r2SCAN predicts that gehlenite Ca2Al2SiO7 has an electron effective mass of 0.48 electron masses.